Calculated properties

1. rhombohedral CaNa₂GeCl₆ in R3, No. 146: HSE06 hybrid DFT calculated bandgap 5.1 eV
2. rhombohedral InGa₅Sb₆ (indium gallium antimonide) in R3, No. 146, +2% biaxial strain parallel to (0001), zero out-of-plane strain: HSE06 hybrid DFT calculated bandgap 0.3 eV
3. half-Heusler PtHfGe, +2.4% biaxial strain parallel to (111), zero out-of-plane strain: mTASK calculated bandgap 1.3 eV
4. hexagonal SrCuSi (strontium copper silicide) in P6̄m2, No. 187: HISS+SOC calculated bandgap 0.0 eV
5. rhombohedral B₄PAs₂Sb in R3m, No. 160, +1% biaxial strain parallel to (112̄0), zero out-of-plane strain: r²SCANh calculated bandgap 1.1 eV
6. trigonal SrCa₂N₂ (strontium calcium nitride) in P3̄m1, No. 164: DD-RSH-CAM calculated bandgap 2.8 eV
7. rhombohedral YWN₃ (yttrium tungsten nitride) in R3c, No. 161, ε_[112̄0] = -3%, uniaxial: DD-PBE0+SOC calculated bandgap 1.9 eV
8. trigonal ordered Mg₀.₂₅Zn₀.₇₅Se₀.₅Te₀.₅ in P3m1, No. 156, -3.6% biaxial strain parallel to (0001), zero out-of-plane strain: DFT-LDA calculated bandgap 0.6 eV